Within BEEF-vdW, the (100) surface of Ga5Co2La [Immm, #71] (9.9 Å thick layer) (remark: doubtful: it includes the strain energy of another functional's geometry) is found to have a specific surface energy of 1.20 J/m^2.
Within DFT-PBEsol, the (010) surface of Co4PdNi [Amm2] (5.1 Å film) is found to have a calculated bandgap energy of 0.00 eV.
Within DFT-PBEsol, a Sr dopant on a Bi site (SrBi) (6-fold site) in BiNbO4 (bismuth orthoniobate) [P-1, #2] (1/4 substitution) (remark: doubtful: the moment doesn't fit the electron count, so bands are partly filled on this k-mesh) is found to have a total spin moment ms of the cell of 0.556 μB and a largest on-site spin moment of 0.077 μB.
A W dopant on a Mo site (WMo) in MoCs3O3F3 [R3, #146] (1/4 substitution) was studied in DFT-r2SCAN, where its calculated maximum bandgap in the neighbourhood of the Fermi energy equals 4.312 eV and its calculated HOMO-LUMO gap equals 4.312 eV.
Within DFT-PBEsol, neutral La on the Tl site (LaTl) (site 1 of 2) in Tl2YLaS4 [P2/m, #10] (32-atom supercell) (remark: doubtful) is found to have a total spin moment ms of the cell of 0.315 μB and a largest on-site spin moment of 0.043 μB.
Cs2NaVCl6 [Fm-3m] was studied in DFT-PBEsol, where its near-Fermi-level density of states (DOS, window half-width ≈ 0.4 eV) equals 0.409 states/eV per atom, its spin polarisation near the Fermi level equals 100 % and its largest on-site spin moment equals 1.772 μB.
Within DFT-HSE06, IrLi3O4 [P-1, #2] is found to have a calculated HOMO-LUMO gap of 2.043 eV and a largest on-site spin moment of 1.193 μB.
Within DFT-r2SCAN, the (110) surface of rock-salt ScSe [Fm-3m] (15.3 Å film) is found to have a mean nearest-neighbour distance of 2.676 Å, a vertical distance between the film's topmost and bottommost nuclei of 13.78 Å and a closest atom–atom distance of 2.573 Å.
Within DFT-HSE06, the (001) surface of In5ZnRh2 [P42/m, #84] (3.6 Å thick layer) is found to have an E_vac − EF of 3.90 eV.
The (10-11) surface of SrMn2F6 [P-31m] (3.5 Å film) was studied in DFT-HSE06, where its magnetic moment equals 1.11 μB/atom.
Within rSCAN, MgZrO3 (magnesium zirconium trioxide) [Pnma, #62] is found to have an average electron effective mass of 1.11 m₀.
A S dopant on a N site (SN) in ZnTi2N [P63/mmc, #194] (1/8 substitution) was studied in HISS, where its near-Fermi-level density of states (DOS, window half-width ≈ 0.4 eV) equals 0.379 states/eV per atom.